DFT results

Compound; Space group; Functional; Result
ordered RbSbSe1.5S0.5; P1; r2SCAN+rVV10; "C24 -1.6 GPa; C25 0.4 GPa; C26 1.3 GPa; C34 -6.7 GPa; C35 -1.0 GPa; C36 2.6 GPa"
Pd2Sr2Ba3; C2/m; r2SCAN; "C11 25.3 GPa; C12 10.6 GPa; C13 6.0 GPa; C22 39.5 GPa; C23 11.4 GPa; C33 24.9 GPa"